Computed values

Crystal  Symmetry  Case  Method  Mean of the two principal surface stresses (tension positive) [N/m]
cubic Laves phase GdRh2  -  (100) facet, terminated by half a layer of Gd over 2 Rh  r2SCAN meta-GGA  1.7
PdGeSeS2  #12  (20-1) facet, terminated by Se over Pd  r2SCAN+rVV10  0.1